1. Cu2HgSiSe2S2(100) surface (space group C2), terminated by half a layer of Cu, with Se beneath: DFT (r2SCAN) vertical relaxation of surface copper (negative towards the centre of the slab) -1.11 Å
2. Sr2RhSbO6(10-1) surface (space group P21/c), terminated by 2 O, with O beneath: DFT (r2SCAN) vertical relaxation of surface oxygen (negative towards the centre of the slab) -0.16 Å
3. HgMo6S8 Chevrel phase(01-12) surface, S-terminated, with S and Mo beneath: DFT (r2SCAN) vertical relaxation of surface sulfur (negative towards the centre of the slab) 0.07 Å
4. PdF2-type magnesium fluoride(111) surface, terminated by 3 F, with Mg4F2 beneath: DFT (r2SCAN) vertical relaxation of surface fluorine (negative towards the centre of the slab) -0.02 Å